DFT results

| Crystal | Symmetry | Theory | Average distance between Co and its 2 nearest neighbours [Å] |
|---|---|---|---|
| Co3 Fe1 N2 Ni2 Zn2 | Fmmm, orthorhombic | r2SCAN meta-GGA | 1.864 |